[r2SCAN+rVV10] Zr2PCl2 (P-3m1): cell volume per atom = 21 Å3/atom